First-principles data

When a two-dimensional crystal of MoS₂ (ε = +1% along the shortest lattice translation, zero transverse strain) is calculated with DFT-LDA, the minimum optical phonon frequency ω_min at the Γ point (imaginary modes negative) is 288.0 cm⁻¹.
When MgCdZn₂O₄ (P3m1) is calculated with SevenNet-0+D3(BJ) (machine-learned potential), the minimum optical phonon frequency ω_min at the Γ point (imaginary modes negative) is 46.87 cm⁻¹.
We ran DFT (PBE) on hcp Fe (P6₃/mmc) (+3% uniaxial strain parallel to [11-20]) (remark: doubtful) and found that its minimum optical phonon frequency ω_min at the Γ point (imaginary modes negative) is 229.7 cm⁻¹.
We ran DFT-LDA on a two-dimensional crystal of Ga₂SeS and found that its minimum optical phonon frequency ω_min at the Γ point (imaginary modes negative) is 61.60 cm⁻¹.
When B2 RbCl (+1.2% uniaxial strain parallel to [110]) is calculated with SevenNet-l3i5 (machine-learned potential), the minimum optical phonon frequency ω_min at the Γ point (imaginary modes negative) is 79.31 cm⁻¹.
When GaBP₂ (P-4m2) is calculated with DFT (PBEsol), the minimum optical phonon frequency ω_min at the Γ point (imaginary modes negative) is 162.5 cm⁻¹.
When BiSbO₄ (Cmmm) (+2.4% uniaxial strain parallel to [010]) is calculated with DFT (PBE), the minimum optical phonon frequency ω_min at the Γ point (imaginary modes negative) is 77.02 cm⁻¹ and the relative permittivity ε_r (electronic contribution, averaged over directions) is 6.355.
When half-Heusler NbCoSb (F-43m) is calculated with MACE-MPA-0 (machine-learned potential), the minimum optical phonon frequency ω_min at the Γ point (imaginary modes negative) is 161.5 cm⁻¹.
When AgIn (P4/mmm) (+1% biaxial strain in the (100) plane) is calculated with DFT (PBEsol), the minimum optical phonon frequency ω_min at the Γ point (imaginary modes negative) is 74.47 cm⁻¹.
When AgAlSSe (R3m) (+1.5% biaxial strain in the (0001) plane) is calculated with DFT (PBE), the minimum optical phonon frequency ω_min at the Γ point (imaginary modes negative) is 48.40 cm⁻¹.
We ran PBEsol+D4 on 2H-CuGaO₂ (P6₃/mmc) (+2% isotropic strain within the (0001) plane) and found that its minimum optical phonon frequency ω_min at the Γ point (imaginary modes negative) is 49.57 cm⁻¹, its relative permittivity ε_r (electronic contribution, averaged over directions) is 5.965 and its direction-averaged n(0) is 2.442.
We ran r2SCAN meta-GGA on CuAlTi₂O₆ (R3) and found that its minimum optical phonon frequency ω_min at the Γ point (imaginary modes negative) is 84.90 cm⁻¹.
We ran GFN1-xTB (tight binding) on In₆P₅As (P-4m2) and found that its minimum optical phonon frequency ω_min at the Γ point (imaginary modes negative) is 31.49 cm⁻¹.
When PrAlSn (I4₁md) is calculated with SevenNet-0 (machine-learned potential), the minimum optical phonon frequency ω_min at the Γ point (imaginary modes negative) is -28.61 cm⁻¹.
We ran SevenNet-0 (machine-learned potential) on CeOS (F-43m) and found that its minimum optical phonon frequency ω_min at the Γ point (imaginary modes negative) is 84.96 cm⁻¹.
We ran SevenNet-0 (machine-learned potential) on Sn₂NO (R-3m) and found that its minimum optical phonon frequency ω_min at the Γ point (imaginary modes negative) is -216.3 cm⁻¹.